Relaxed structures from a DFT study of N on Ge's site at the 30° Shockley partial in Ge (Fd-3m)

They can include metastable forms and reference structures, such as a clean host or a free molecule. Learned potentials proposed many of the starting structures, and made any amorphous part.

The defect in the perfect supercell (Ge575N, charge -1), relaxed in r2SCAN:
576
Lattice="20.8635 -19.6703 0 20.8635 19.6703 0 0 0 16.0607" pbc="T T T"
Ge 18.547 -13.121 -0.001
Ge 25.509 -13.107 -0.002
Ge 18.55 -10.661 -0.001
Ge 25.518 -10.649 -0.001
Ge 13.912 -9.839 -0.002
Ge 20.869 -9.838 0.001
Ge 27.838 -9.821 0
Ge 20.872 -7.379 0.001
Ge 27.821 -7.368 0.02
Ge 16.23 -6.558 0
Ge 23.192 -6.557 0.004
Ge 16.228 -4.098 -0.001
Ge 23.183 -4.098 0.005
Ge 37.084 -4.101 -0.001
Ge 18.545 -3.277 0
Ge 25.5 -3.279 0.011
Ge 25.499 -0.82 0.007
Ge 32.446 -0.827 0.02
Ge 20.863 0.002 0
Ge 27.817 -0.001 0.01
Ge 34.766 -0.026 -0.001
Ge 6.958 2.465 -0.002
Ge 27.818 2.456 0.003
Ge 30.139 3.266 0.003
Ge 30.139 5.727 -0.002
Ge 9.279 5.751 -0.002
Ge 32.456 6.549 -0.001
Ge 11.591 9.023 0
Ge 30.13 -6.531 0.054
Ge 30.113 -4.082 0.054
Ge 32.427 -3.283 0.054
Ge 15.024 9.109 1.918
Ge 17.284 12.304 1.918
Ge 19.704 -16.396 2.006
Ge 19.709 -13.937 2.006
Ge 26.663 -13.929 2.008
Ge 15.071 -13.122 2.006
Ge 22.028 -13.114 2.007
Ge 15.072 -10.661 2.006
Ge 22.032 -10.655 2.007
Ge 28.983 -10.645 2.013
Ge 10.434 -9.839 2.005
Ge 17.39 -9.839 2.007
Ge 24.352 -9.833 2.009
Ge 31.296 -9.816 2.01
Ge 10.435 -7.379 2.004
Ge 17.392 -7.38 2.007
Ge 24.345 -7.374 2.018
Ge 12.753 -6.558 2.006
Ge 19.711 -6.559 2.009
Ge 26.66 -6.551 2.029
Ge 33.579 -6.533 2.026
Ge 5.794 -4.099 2.003
Ge 12.75 -4.098 2.006
Ge 19.705 -4.1 2.008
Ge 26.646 -4.094 2.029
Ge 8.112 -3.277 2.004
Ge 15.068 -3.277 2.006
Ge 22.023 -3.279 2.012
Ge 28.954 -3.263 2.046
Ge 35.914 -3.287 2.009
Ge 1.152 -0.825 2.003
Ge 8.114 -0.816 2.005
Ge 15.067 -0.817 2.004
Ge 22.022 -0.82 2.008
Ge 28.968 -0.81 2.029
Ge 35.925 -0.83 2.012
Ge 3.471 -0.002 2.004
Ge 10.431 0.008 2.005
Ge 17.385 0.005 2.003
Ge 24.34 0 2.013
Ge 31.29 -0.004 2.029
Ge 38.243 -0.008 2.007
Ge 3.477 2.458 2.006
Ge 10.433 2.469 2.004
Ge 17.383 2.466 1.995
Ge 24.341 2.459 2.006
Ge 31.294 2.453 2.017
Ge 38.249 2.451 2.007
Ge 5.795 3.282 2.006
Ge 12.752 3.291 2.002
Ge 19.702 3.284 2
Ge 26.66 3.278 2.01
Ge 33.615 3.265 2.007
Ge 19.7 5.743 1.991
Ge 26.66 5.736 2.004
Ge 33.616 5.726 2.006
Ge 12.75 5.751 1.999
Ge 8.117 6.566 2.008
Ge 15.047 6.622 1.959
Ge 22.02 6.559 1.997
Ge 28.98 6.55 2.006
Ge 22.016 9.018 1.99
Ge 28.98 9.01 2.003
Ge 24.336 9.835 1.998
Ge 17.363 9.852 1.971
Ge 24.334 12.294 1.993
Ge 19.636 13.111 1.958
Ge 26.655 13.111 2.001
Ge 19.692 15.568 1.998
Ge 22.012 16.386 2.001
Ge 31.272 -7.355 2.057
Ge 33.585 -4.084 2.056
Ge 20.863 -17.215 4.014
Ge 23.181 -16.393 4.015
Ge 16.231 -13.938 4.015
Ge 23.185 -13.934 4.016
Ge 18.549 -13.117 4.015
Ge 25.503 -13.112 4.017
Ge 11.595 -10.661 4.013
Ge 18.552 -10.658 4.015
Ge 25.505 -10.653 4.02
Ge 13.913 -9.839 4.014
Ge 20.871 -9.836 4.017
Ge 27.821 -9.831 4.023
Ge 13.914 -7.38 4.015
Ge 20.868 -7.377 4.02
Ge 27.81 -7.373 4.041
Ge 9.274 -6.558 4.01
Ge 16.234 -6.559 4.017
Ge 23.186 -6.556 4.027
Ge 9.272 -4.098 4.012
Ge 16.228 -4.099 4.015
Ge 23.177 -4.097 4.025
Ge 30.128 -4.093 4.043
Ge 37.08 -4.101 4.012
Ge 4.631 -3.281 4.01
Ge 11.59 -3.276 4.013
Ge 18.546 -3.279 4.015
Ge 25.492 -3.276 4.035
Ge 4.633 -0.821 4.012
Ge 11.59 -0.816 4.012
Ge 18.545 -0.82 4.01
Ge 25.497 -0.818 4.026
Ge 32.448 -0.815 4.04
Ge 39.404 -0.825 4.014
Ge 6.951 0.001 4.013
Ge 13.909 0.006 4.011
Ge 20.864 0 4.014
Ge 27.813 0.006 4.034
Ge 34.771 -0.005 4.022
Ge 6.955 2.461 4.014
Ge 13.908 2.466 4.008
Ge 20.863 2.459 4.007
Ge 27.816 2.462 4.024
Ge 34.773 2.452 4.019
Ge 9.272 3.284 4.013
Ge 16.22 3.303 3.991
Ge 23.182 3.279 4.013
Ge 30.137 3.274 4.026
Ge 37.092 3.273 4.016
Ge 9.275 5.743 4.015
Ge 23.181 5.737 4.005
Ge 30.138 5.732 4.018
Ge 16.211 5.772 3.972
Ge 32.458 6.549 4.015
Ge 11.592 6.567 4.01
Ge 18.537 6.568 3.993
Ge 25.5 6.556 4.011
Ge 11.589 9.026 4.013
Ge 18.529 9.027 3.983
Ge 25.5 9.015 4.005
Ge 13.906 9.847 3.983
Ge 20.851 9.839 3.992
Ge 27.82 9.829 4.011
Ge 13.9 12.3 4.002
Ge 20.826 12.297 3.971
Ge 27.82 12.29 4.007
Ge 16.215 13.112 3.982
Ge 23.157 13.111 3.99
Ge 23.175 15.57 4.007
Ge 18.536 16.387 4.009
Ge 20.859 19.666 4.013
Ge 30.121 -6.552 4.063
Ge 32.445 -3.267 4.062
Ge 19.705 -16.395 6.023
Ge 19.708 -13.937 6.024
Ge 26.663 -13.931 6.024
Ge 15.072 -13.118 6.024
Ge 22.026 -13.114 6.024
Ge 15.073 -10.659 6.023
Ge 22.029 -10.655 6.026
Ge 28.984 -10.649 6.029
Ge 10.434 -9.841 6.021
Ge 17.393 -9.838 6.024
Ge 24.347 -9.834 6.03
Ge 10.432 -7.38 6.02
Ge 17.395 -7.378 6.027
Ge 24.345 -7.375 6.038
Ge 12.751 -6.559 6.021
Ge 19.715 -6.557 6.032
Ge 33.617 -6.56 6.015
Ge 5.792 -4.1 6.018
Ge 12.749 -4.098 6.021
Ge 19.703 -4.098 6.026
Ge 26.658 -4.097 6.04
Ge 8.111 -3.278 6.019
Ge 15.068 -3.277 6.021
Ge 22.02 -3.278 6.032
Ge 28.975 -3.277 6.05
Ge 35.929 -3.287 6.029
Ge 1.156 -0.823 6.021
Ge 8.112 -0.819 6.021
Ge 15.067 -0.817 6.019
Ge 22.021 -0.819 6.026
Ge 28.975 -0.819 6.04
Ge 35.929 -0.829 6.028
Ge 3.474 -0.001 6.021
Ge 10.43 0.004 6.021
Ge 17.384 0.006 6.011
Ge 24.34 0.001 6.033
Ge 38.247 -0.006 6.024
Ge 3.478 2.458 6.022
Ge 10.432 2.463 6.021
Ge 17.382 2.468 6
Ge 24.34 2.46 6.024
Ge 31.296 2.453 6.037
Ge 38.25 2.452 6.024
Ge 5.796 3.281 6.023
Ge 12.749 3.285 6.018
Ge 19.702 3.282 6.01
Ge 26.658 3.281 6.03
Ge 33.615 3.271 6.029
Ge 12.75 5.745 6.017
Ge 19.7 5.74 6.001
Ge 26.658 5.738 6.022
Ge 33.617 5.73 6.025
Ge 28.981 6.546 6.029
Ge 8.117 6.562 6.025
Ge 15.07 6.56 5.999
Ge 22.019 6.559 6.008
Ge 15.068 9.014 5.986
Ge 22.018 9.018 6
Ge 28.979 9.008 6.022
Ge 10.438 9.84 6.03
Ge 17.385 9.836 5.999
Ge 24.337 9.835 6.008
Ge 17.387 12.294 5.986
Ge 24.332 12.294 5.999
Ge 19.703 13.11 5.999
Ge 26.653 13.111 6.008
Ge 19.698 15.569 6.016
Ge 22.017 16.389 6.017
Ge 31.299 -7.371 6.052
Ge 26.661 -6.555 6.052
Ge 33.61 -4.104 6.052
Ge 31.295 -0.003 6.051
Ge 20.865 -17.216 8.031
Ge 23.183 -16.392 8.031
Ge 16.231 -13.94 8.032
Ge 23.188 -13.933 8.032
Ge 18.549 -13.117 8.032
Ge 25.505 -13.11 8.033
Ge 11.593 -10.662 8.03
Ge 18.552 -10.658 8.033
Ge 25.512 -10.652 8.037
Ge 13.911 -9.84 8.03
Ge 20.872 -9.836 8.036
Ge 27.83 -9.831 8.041
Ge 13.911 -7.38 8.03
Ge 20.88 -7.377 8.043
Ge 9.268 -6.558 8.025
Ge 16.229 -6.558 8.032
Ge 9.271 -4.098 8.027
Ge 16.226 -4.098 8.03
Ge 23.184 -4.098 8.04
Ge 37.085 -4.111 8.035
Ge 4.632 -3.279 8.026
Ge 11.589 -3.277 8.028
Ge 18.543 -3.274 8.031
Ge 25.501 -3.28 8.048
Ge 4.634 -0.82 8.029
Ge 11.589 -0.817 8.029
Ge 18.541 -0.813 8.025
Ge 25.502 -0.821 8.042
Ge 39.406 -0.829 8.031
Ge 6.952 0.002 8.029
Ge 13.907 0.005 8.027
Ge 20.86 0.004 8.03
Ge 27.82 0 8.047
Ge 34.774 -0.013 8.04
Ge 34.774 2.446 8.036
Ge 6.956 2.462 8.03
Ge 13.908 2.464 8.026
Ge 20.859 2.463 8.023
Ge 27.818 2.456 8.038
Ge 9.274 3.285 8.03
Ge 16.23 3.275 8.013
Ge 23.178 3.282 8.028
Ge 37.092 3.27 8.033
Ge 9.279 5.744 8.031
Ge 16.231 5.729 8.005
Ge 23.177 5.741 8.021
Ge 30.141 5.72 8.041
Ge 32.457 6.547 8.034
Ge 11.596 6.567 8.028
Ge 18.547 6.555 8.01
Ge 25.496 6.559 8.027
Ge 11.601 9.025 8.036
Ge 18.552 9.011 8.004
Ge 25.495 9.017 8.022
Ge 13.924 9.833 7.997
Ge 20.866 9.835 8.009
Ge 27.816 9.833 8.026
Ge 13.918 12.287 8.006
Ge 20.873 12.293 8.004
Ge 27.811 12.293 8.022
Ge 16.234 13.1 7.997
Ge 23.186 13.112 8.012
Ge 23.177 15.57 8.025
Ge 18.539 16.383 8.027
Ge 20.86 19.666 8.03
Ge 27.839 -7.373 8.054
Ge 23.205 -6.557 8.055
Ge 30.158 -6.559 8.073
Ge 30.142 -4.102 8.051
Ge 32.464 -3.298 8.072
Ge 32.458 -0.841 8.054
Ge 30.144 3.256 8.053
Ge 19.704 -16.398 10.039
Ge 19.71 -13.938 10.04
Ge 26.669 -13.927 10.04
Ge 15.069 -13.124 10.04
Ge 22.03 -13.113 10.041
Ge 15.07 -10.663 10.039
Ge 22.036 -10.653 10.043
Ge 29.001 -10.643 10.045
Ge 10.432 -9.839 10.036
Ge 17.389 -9.84 10.04
Ge 24.358 -9.831 10.048
Ge 10.43 -7.379 10.034
Ge 17.389 -7.38 10.04
Ge 12.749 -6.558 10.036
Ge 19.707 -6.556 10.042
Ge 5.793 -4.098 10.034
Ge 12.748 -4.098 10.036
Ge 19.704 -4.096 10.04
Ge 8.111 -3.277 10.036
Ge 15.066 -3.276 10.037
Ge 22.023 -3.277 10.045
Ge 1.155 -0.824 10.038
Ge 8.113 -0.817 10.037
Ge 15.066 -0.817 10.035
Ge 22.02 -0.818 10.039
Ge 35.93 -0.847 10.044
Ge 3.473 0 10.037
Ge 10.431 0.007 10.037
Ge 17.384 0.005 10.035
Ge 24.339 0.001 10.044
Ge 38.244 -0.014 10.04
Ge 38.25 2.446 10.04
Ge 3.479 2.459 10.039
Ge 10.434 2.467 10.038
Ge 17.383 2.464 10.029
Ge 24.338 2.46 10.037
Ge 5.798 3.284 10.039
Ge 12.751 3.29 10.035
Ge 19.702 3.283 10.031
Ge 26.657 3.278 10.043
Ge 33.615 3.258 10.047
Ge 12.757 5.75 10.036
Ge 19.7 5.742 10.026
Ge 26.656 5.737 10.036
Ge 33.615 5.721 10.042
Ge 8.123 6.568 10.04
Ge 15.079 6.556 10.008
Ge 22.019 6.56 10.029
Ge 28.977 6.553 10.039
Ge 15.081 9.006 10
Ge 22.018 9.018 10.025
Ge 28.976 9.012 10.035
Ge 17.393 9.831 10.001
Ge 24.337 9.836 10.03
Ge 17.401 12.285 9.999
Ge 24.336 12.295 10.028
Ge 19.71 13.104 10.006
Ge 26.655 13.113 10.033
Ge 19.696 15.562 10.035
Ge 22.014 16.388 10.034
Ge 24.387 -7.373 10.065
Ge 31.371 -7.359 10.058
Ge 26.724 -6.557 10.088
Ge 33.719 -6.631 10.074
Ge 33.623 -4.175 10.057
Ge 26.666 -4.1 10.054
Ge 28.979 -3.28 10.054
Ge 35.923 -3.305 10.052
Ge 28.981 -0.827 10.054
Ge 31.317 -0.063 10.088
Ge 31.307 2.412 10.064
Ge 10.454 9.852 10.053
Ge 20.863 -17.22 12.046
Ge 23.183 -16.391 12.046
Ge 16.227 -13.95 12.047
Ge 23.193 -13.931 12.048
Ge 18.545 -13.123 12.046
Ge 25.514 -13.103 12.049
Ge 11.592 -10.661 12.044
Ge 18.549 -10.662 12.047
Ge 13.91 -9.839 12.044
Ge 20.868 -9.838 12.048
Ge 13.91 -7.379 12.044
Ge 20.871 -7.378 12.048
Ge 9.271 -6.558 12.043
Ge 16.228 -6.558 12.046
Ge 37.079 -4.177 12.039
Ge 9.271 -4.098 12.043
Ge 16.226 -4.098 12.045
Ge 4.633 -3.277 12.042
Ge 11.589 -3.276 12.044
Ge 18.544 -3.276 12.047
Ge 4.637 -0.817 12.044
Ge 11.59 -0.817 12.044
Ge 18.543 -0.817 12.043
Ge 39.397 -0.844 12.046
Ge 6.955 0.007 12.045
Ge 13.908 0.006 12.043
Ge 20.861 0.003 12.046
Ge 6.962 2.468 12.045
Ge 13.909 2.465 12.041
Ge 20.86 2.462 12.041
Ge 9.278 3.296 12.046
Ge 16.225 3.29 12.037
Ge 23.179 3.281 12.044
Ge 37.086 3.257 12.048
Ge 16.221 5.749 12.03
Ge 23.178 5.739 12.038
Ge 30.138 5.728 12.046
Ge 9.291 5.76 12.046
Ge 32.455 6.549 12.046
Ge 11.604 6.592 12.043
Ge 18.541 6.566 12.032
Ge 25.497 6.558 12.042
Ge 18.534 9.025 12.028
Ge 25.497 9.016 12.039
Ge 11.662 9.055 12.04
Ge 20.854 9.838 12.032
Ge 27.817 9.833 12.042
Ge 13.955 9.936 11.958
Ge 20.852 12.296 12.029
Ge 27.816 12.292 12.041
Ge 16.149 13.037 11.957
Ge 23.172 13.113 12.036
Ge 23.178 15.572 12.04
Ge 18.518 16.369 12.042
Ge 20.852 19.661 12.046
Ge 25.526 -10.643 12.055
Ge 27.851 -9.818 12.057
Ge 27.934 -7.365 12.105
Ge 23.192 -6.557 12.053
Ge 30.299 -6.538 12.126
Ge 23.185 -4.098 12.052
Ge 30.136 -4.098 12.06
Ge 32.49 -3.44 12.126
Ge 25.503 -3.279 12.058
Ge 32.482 -0.935 12.105
Ge 25.5 -0.82 12.052
Ge 27.819 -0.004 12.058
Ge 34.767 -0.039 12.056
Ge 34.77 2.427 12.053
Ge 27.818 2.454 12.05
Ge 30.139 3.267 12.052
Ge 13.79 12.38 12.261
Ge 5.793 -4.098 14.049
Ge 17.383 2.467 14.045
Ge 12.751 3.291 14.048
Ge 19.702 3.284 14.047
Ge 19.699 5.743 14.04
Ge 12.753 5.75 14.045
Ge 15.063 6.591 14.034
Ge 22.019 6.56 14.045
Ge 22.016 9.019 14.039
Ge 28.978 9.011 14.049
Ge 15.038 9.053 13.979
Ge 24.336 9.836 14.045
Ge 17.364 9.853 14.03
Ge 17.343 12.312 13.979
Ge 24.333 12.295 14.044
Ge 19.673 13.11 14.033
Ge 26.654 13.113 14.048
Ge 19.697 15.568 14.044
Ge 22.015 16.392 14.047
Ge 19.687 -16.419 14.052
Ge 19.699 -13.953 14.053
Ge 26.696 -13.895 14.054
Ge 15.069 -13.122 14.052
Ge 22.02 -13.123 14.053
Ge 15.071 -10.661 14.052
Ge 22.028 -10.661 14.054
Ge 29.067 -10.559 14.056
Ge 10.433 -9.839 14.051
Ge 17.389 -9.839 14.053
Ge 24.348 -9.836 14.056
Ge 31.422 -9.702 14.056
Ge 10.432 -7.379 14.05
Ge 17.39 -7.379 14.053
Ge 24.358 -7.377 14.056
Ge 12.751 -6.558 14.052
Ge 19.709 -6.558 14.055
Ge 26.681 -6.556 14.065
Ge 12.75 -4.098 14.052
Ge 19.705 -4.098 14.054
Ge 26.664 -4.098 14.067
Ge 35.848 -3.443 14.055
Ge 8.111 -3.277 14.051
Ge 15.067 -3.276 14.052
Ge 22.023 -3.278 14.057
Ge 28.983 -3.284 14.078
Ge 35.872 -0.937 14.056
Ge 1.159 -0.818 14.05
Ge 8.114 -0.817 14.051
Ge 15.067 -0.817 14.051
Ge 22.022 -0.819 14.054
Ge 28.977 -0.827 14.066
Ge 38.203 -0.066 14.053
Ge 3.48 0.009 14.051
Ge 10.431 0.006 14.051
Ge 17.384 0.006 14.05
Ge 24.34 0 14.058
Ge 31.3 -0.024 14.065
Ge 31.299 2.439 14.055
Ge 38.227 2.409 14.053
Ge 3.49 2.472 14.052
Ge 10.434 2.466 14.051
Ge 24.339 2.459 14.052
Ge 5.812 3.305 14.052
Ge 26.658 3.277 14.056
Ge 33.614 3.265 14.055
Ge 26.658 5.736 14.05
Ge 33.615 5.726 14.053
Ge 8.159 6.624 14.053
Ge 28.978 6.551 14.052
Ge 31.569 -7.17 14.231
Ge 33.51 -4.427 14.23
N 33.176 -6.249 14.798
Ge 13.845 9.967 15.942
Ge 13.619 12.499 15.898
Ge 16.081 13.13 15.942
Ge 16.218 5.758 16.037
Ge 18.54 6.568 16.045
Ge 18.531 9.027 16.032
Ge 20.852 9.838 16.044
Ge 20.842 12.296 16.036
Ge 23.166 13.113 16.049
Ge 20.863 -17.217 16.059
Ge 23.182 -16.391 16.058
Ge 16.229 -13.945 16.059
Ge 23.189 -13.933 16.059
Ge 11.594 -10.661 16.058
Ge 13.912 -7.379 16.059
Ge 9.273 -6.558 16.058
Ge 9.272 -4.098 16.058
Ge 4.632 -3.279 16.056
Ge 11.59 -3.276 16.059
Ge 4.635 -0.819 16.058
Ge 11.591 -0.816 16.059
Ge 18.544 -0.818 16.057
Ge 39.4 -0.83 16.058
Ge 6.953 0.005 16.058
Ge 13.908 0.006 16.058
Ge 34.773 2.437 16.058
Ge 13.908 2.466 16.055
Ge 20.862 2.461 16.055
Ge 9.274 3.29 16.057
Ge 16.223 3.295 16.05
Ge 23.18 3.28 16.059
Ge 37.088 3.264 16.059
Ge 23.18 5.739 16.052
Ge 11.594 6.567 16.055
Ge 25.499 6.557 16.057
Ge 25.498 9.015 16.053
Ge 27.818 9.832 16.056
Ge 27.817 12.292 16.055
Ge 23.176 15.571 16.054
Ge 18.538 16.386 16.054
Ge 20.855 19.666 16.056
